Computed values

Q: What does r2SCAN ΔSCF on HSE06 geometries give for an O atom (bonded to 3 Al at 1.76 to 1.84 Å; 3.4 Å from the defect's centre; 2.3 Å into the amorphous Al2O3 from the interface) at a Ga dangling bond (backed by two As and one O) with added F (charge 0; 0.1 Å into the In0.5Ga0.5As from the interface) in a stack of Al<sub>2</sub>O<sub>3</sub>/In<sub>0.5</sub>Ga<sub>0.5</sub>As(001) stack (cation-terminated substrate) (remark: atoms' shifts narrowly missed their lab check; one small model of the interface; the alloy is an ordered stand-in)?
A: The O 1s chemical shift relative to the same atom in the absence of the defect is -0.05 eV.

Q: What does RPBE ΔSCF on r2SCAN+rVV10 geometries give for an O atom (bonded to C, and to Ta of the surface) of intact adsorbed CF3COOH on clean (100) facet of the cubic polymorph of TaN (distorted structure) (coverage 0.65 per nm²) (remark: not checked against measurements; the thin slab distorts; the surface is metastable, as it has a lower form; the slab is probably too thin, so it may be 0.4 eV off)?
A: The ΔBE(O 1s) vs. O bonded to C in CF<sub>3</sub>COOH(g) (adsorbate-free surface work function Φ added) is -4.96 eV.

Task: estimate the r2SCAN ΔSCF result for Sb at the Al position in rhombohedral AlLaO<sub>3</sub> (charge 0, atom: O with 1 Al at 1.88 Å, 1 Sb at 2.08 Å and 4 La at 2.50 to 3.02 Å, 2.1 Å from the defect) (remark: such values missed their lab check).
Answer: O 1s core-level binding energy shift from the defect-free crystal 0.08 eV, O 1s initial-state CLS vs. defect-free bulk 0.36 eV and core-hole screening component of the oxygen 1s XPS chemical shift vs. the defect-free crystal -0.28 eV

Task: estimate the r2SCAN ΔSCF on HSE06 geometries result for an O atom (bonded to 2 Si at 1.65 to 1.69 Å with an angle of 144°; 1.1 Å from the defect's centre; 0.4 Å into the 4H-SiC from the interface at the Si face (0001) of 4H-SiC) at a C vacancy (charge 0; 1.3 Å into the 4H-SiC from the interface at the Si face (0001) of 4H-SiC) in a stack of SiO<sub>2</sub> on the polar planes of SiC (4H polytype) (remark: atoms' shifts narrowly missed their lab check; one small model of the interface; atoms move off their sites).
Answer: O 1s chemical shift relative to the same atom in the absence of the defect -0.12 eV

Task: estimate the r2SCAN ΔSCF result for an O atom (neighbours Ga at 1.88 Å (which has 5 O), Ga at 2.01 Å (6 O), In at 2.17 Å (6 O), In at 2.34 Å (6 O); 2.69 Å from the defect) at an O vacancy (charge +2; the missing O was bonded to 1 In and 2 Ga; nearest metals Ga at 2.1 Å, In at 2.1 Å, Ga at 2.2 Å, Ga at 2.6 Å and Ga at 3.4 Å) in amorphous oxide of In and Ga in the atomic ratio 1:2 (remark: not checked against measurements; a learned potential made the glass; without the cell's charged background, about 0.2 eV higher per unit of positive charge).
Answer: O 1s chemical shift in binding energy, referenced to the average of all O sites in the defect-free film 0.26 eV

Task: estimate the LAK ΔSCF on r2SCAN geometries result for an O atom (neighbours In at 2.03 Å (which has 6 O), In at 2.08 Å (5 O), In at 2.08 Å (6 O)) in amorphous 2:1:3 indium-gallium-zinc oxide (defect-free, quenched sample 4) (remark: not checked against measurements; a learned potential made the glass).
Answer: O 1s chemical shift in binding energy, referenced to the average of all O sites in the defect-free film -0.47 eV

Q: What does PBEsol ΔSCF on HSE06 geometries give for an O atom (bonded to 2 Si at 1.61 to 1.62 Å with an angle of 142°; 2.9 Å from the defect's centre; 2.4 Å into the amorphous SiO2 from the interface) at an O vacancy with added Cl (charge +1; 0.4 Å into the amorphous SiO2 from the interface) in a stack of amorphous SiO2 on amorphous InGaZnO4 (model 2) (remark: atoms' shifts narrowly missed their lab check; one small model of the interface; includes a wider rearrangement of the stack)?
A: The O 1s chemical shift relative to the same atom in the absence of the defect is -0.47 eV, the initial-state contribution to the O 1s core-level shift relative to the same atom without the defect is -0.91 eV and the final-state contribution to the O 1s core-level shift relative to the same atom without the defect is 0.44 eV.

Q: What does r2SCAN ΔSCF give for an O atom (of a hydroxyl; neighbours Ga at 1.86 Å (which has 5 O), Ga at 1.96 Å (6 O); H at 1.014 Å; 1.01 Å from the defect) at an O vacancy holding two H (charge +2; as one H on metal and a hydroxyl; the missing O was bonded to 1 In and 2 Ga; nearest metals Ga at 1.8 Å, Ga at 2.0 Å, In at 2.6 Å, In at 3.3 Å and In at 3.3 Å) in amorphous oxide of In and Ga in the atomic ratio 2:1 (remark: a learned potential made the glass; includes a lasting rearrangement of the glass; without the cell's charged background, about 0.2 eV higher per unit of positive charge)?
A: The O 1s chemical shift in binding energy, referenced to the average of all O sites in the defect-free film is 1.29 eV.

Q: What does HSE06 ΔSCF give for an O atom (bonded to 2 Al at 1.79 to 1.81 Å and 1 Zn at 1.92 Å; bonded to the added Zn; 5.2 Å into the amorphous Al2O3 from the interface) at Zn on Al's site (charge -1; 5.2 Å into the amorphous Al2O3 from the interface) in a stack of Al<sub>2</sub>O<sub>3</sub> on InGaZn<sub>4</sub>O<sub>7</sub> (both amorphous) (remark: atoms' shifts narrowly missed their lab check; one small model of the interface)?
A: The ΔE<sub>B</sub>(O 1s) referenced to the average line position inside the a-Al<sub>2</sub>O<sub>3</sub> layer without the defect is -0.69 eV.

Task: estimate the PBEsol ΔSCF on r2SCAN geometries result for the complex formed by Zr at the Y position and Al at the Y position in cubic Y<sub>2</sub>O<sub>3</sub> (charge +1, on the Y site with 6 O at 2.28 Å and the Y site with 6 O at 2.25 to 2.33 Å, atom: O with 1 Zr at 2.05 Å and 2 Y at 2.22 to 2.26 Å, 2.1 Å from the defect) (remark: such values missed their lab check).
Answer: O 1s core-level binding energy shift from the defect-free crystal 0.06 eV

Q: What does r2SCAN ΔSCF on HSE06 geometries give for an O atom (bonded to 1 Si at 1.63 Å, 1 Zr at 2.05 Å and 1 Hf at 2.77 Å; 4.1 Å from the defect's centre; at the interface) at an O vacancy with added 2 H (charge 0; 0.3 Å into the amorphous SiO2 from the interface) in a stack of o-Hf<sub>0.5</sub>Zr<sub>0.5</sub>O<sub>2</sub>(100) on a-SiO<sub>2</sub> (remark: atoms' shifts narrowly missed their lab check; one small model of the interface; the alloy is an ordered stand-in; atoms move off their sites)?
A: The O 1s chemical shift relative to the same atom in the absence of the defect is -0.05 eV.

Q: What does PBEsol ΔSCF on HSE06 geometries give for an O atom (bonded to 2 Si at 1.64 to 1.65 Å with an angle of 136°; 3.5 Å from the defect's centre; 0.2 Å into the amorphous SiO2 from the interface) at a Si dangling bond (backed by three Si, a centre of the Pb family) (charge -1; 0.8 Å into the Si from the interface) in a stack of SiO2 on Si(001) (remark: atoms' shifts narrowly missed their lab check; one small model of the interface)?
A: The O 1s chemical shift relative to the same atom in the absence of the defect is -0.68 eV, the initial-state contribution to the O 1s core-level shift relative to the same atom without the defect is -0.58 eV and the final-state contribution to the O 1s core-level shift relative to the same atom without the defect is -0.10 eV.

Task: estimate the PBEsol ΔSCF on HSE06 geometries result for an O atom (bonded to 4 Hf at 2.04 to 2.41 Å; 2.6 Å from the defect's centre; 3.4 Å into the amorphous HfO2 from the interface) at an O vacancy (charge 0; 2.7 Å into the amorphous HfO2 from the interface) in a stack of HfO<sub>2</sub> on (001) silicon (remark: atoms' shifts narrowly missed their lab check; one small model of the interface).
Answer: O 1s chemical shift relative to the same atom in the absence of the defect 0.01 eV, initial-state contribution to the O 1s core-level shift relative to the same atom without the defect 0.12 eV and final-state contribution to the O 1s core-level shift relative to the same atom without the defect -0.11 eV

Q: What does HSE06 ΔSCF give for an O atom (bonded to 2 Ge at 1.76 to 1.77 Å with an angle of 154°; 1.8 Å from the defect's centre; 0.5 Å into the Ge from the interface) at a Ge dangling bond (backed by two Ge and one O) (charge 0; spin moment 1 μB; 0.8 Å into the Ge from the interface) in a stack of GeO<sub>2</sub> on (001) germanium (remark: atoms' shifts narrowly missed their lab check; one small model of the interface; the mean of any spin-split line)?
A: The O 1s chemical shift relative to the same atom in the absence of the defect is -0.07 eV.

Task: estimate the r2SCAN ΔSCF on r2SCAN+rVV10 geometries result for an O atom (in a molecule with no bond to the surface; bonded to C and Si; one of 4 alike) of intact adsorbed Si(OEt)4 on α-cristobalite SiO2(101) with 2.4 OSiMe3 and 2.4 OH per nm² (coverage 0.61 per nm²) (remark: not checked against measurements; one of several forms of this termination).
Answer: O 1s binding energy shift vs. O bound to C and Si in gaseous Si(OEt)4 -0.32 eV, initial-state part of the O 1s shift (relative to O bonded to C and Si in gaseous Si(OEt)4) 0.33 eV and final-state (screening) part of the O 1s shift (relative to O bonded to C and Si in gaseous Si(OEt)4) -0.65 eV

Task: estimate the r2SCAN ΔSCF result for the complex formed by Ti at the Hf position and La at the Zr position in ordered Hf<sub>0.5</sub>Zr<sub>0.5</sub>O<sub>2</sub> [Pc] (polar orthorhombic phase, Hf and Zr in alternate (001) planes, charge -1, atom: O with 1 Ti at 1.85 Å, 1 Zr at 2.11 Å and 1 La at 2.25 Å, 1.9 Å from the defect) (remark: such values missed their lab check).
Answer: O 1s core-level shift relative to the same site in the perfect crystal -0.31 eV, ΔE<sub>B</sub>(O 1s) relative to the perfect-crystal O site average -0.53 eV, initial-state contribution to the O 1s core-level shift relative to the same site in the perfect crystal -0.12 eV and ΔE<sub>B</sub>(O 1s) due to final-state effects (vs. the same site in the pristine host) -0.19 eV

Task: estimate the r2SCAN ΔSCF result for the complex formed by La at the Al position and C at the Al position in alpha-Al<sub>2</sub>O<sub>3</sub> (charge -1, atom: O with 1 C at 1.38 Å, 2 Al at 1.95 Å and 1 La at 2.20 Å, 1.4 Å from the defect) (remark: such values missed their lab check).
Answer: O 1s core-level binding energy shift from the defect-free crystal 0.72 eV, O 1s initial-state CLS vs. defect-free bulk 0.98 eV and core-hole screening component of the oxygen 1s XPS chemical shift vs. the defect-free crystal -0.26 eV

Task: estimate the LAK ΔSCF on r2SCAN geometries result for an O atom (neighbours Ga at 1.87 Å (which has 4 O), Zn at 1.95 Å (4 O), Zn at 2.24 Å (5 O), In at 2.26 Å (6 O); 2.58 Å from the defect) at an O vacancy (charge +2; the missing O was bonded to 1 In, 1 Ga and 2 Zn; nearest metals Zn at 2.2 Å, Zn at 2.4 Å, Ga at 2.5 Å, In at 2.6 Å and Ga at 3.5 Å) in a-InGaZnO<sub>4</sub> (remark: not checked against measurements; a learned potential made the glass; without the cell's charged background, about 0.2 eV higher per unit of positive charge).
Answer: O 1s chemical shift in binding energy, referenced to the average of all O sites in the defect-free film 0.48 eV

Q: What does HSE06 ΔSCF on r2SCAN+rVV10 geometries give for an O atom (bonded to N and Ga of the surface) of adsorbed atomic O on bare GaN(10-10) (coverage 1.01 per nm²) (remark: not checked against measurements)?
A: The O 1s chemical shift referenced to the oxygen atom bonded to 2 H in the free H<sub>2</sub>O molecule is -4.48 eV.

Task: estimate the r2SCAN ΔSCF on HSE06 geometries result for an O atom (bonded to 3 Hf at 2.02 to 2.35 Å; 1.8 Å from the defect's centre; 4.9 Å into the amorphous HfO2 from the SiO2/HfO2 interface nearest the channel's lower face) at an O vacancy (charge +2; 4.5 Å into the amorphous HfO2 from the SiO2/HfO2 interface nearest the channel's upper face) in a stack of HfO2/SiO2 on Si(001) (remark: atoms' shifts narrowly missed their lab check; one small model of the interface; includes a wider rearrangement of the stack; a final state kept from drawing electrons into an empty level; includes this model's interface dipole).
Answer: O 1s binding energy shift with respect to the average peak position within the amorphous SiO<sub>2</sub> on top of the channel without the defect -1.66 eV

Q: What does r2SCAN ΔSCF give for an O atom (neighbours Ga at 1.85 Å (which has 4 O), Ga at 1.88 Å (4 O), Zn at 1.96 Å (4 O); 3.54 Å from the defect) at an O vacancy (charge 0; the missing O was bonded to 1 Ga and 3 Zn; nearest metals Zn at 1.2 Å, Ga at 1.4 Å, Zn at 3.0 Å, Zn at 3.2 Å and Ga at 3.2 Å) in amorphous 1:3:2 indium-gallium-zinc oxide (remark: not checked against measurements; a learned potential made the glass; includes a lasting rearrangement of the glass)?
A: The O 1s chemical shift in binding energy, referenced to the average of all O sites in the defect-free film is -0.05 eV.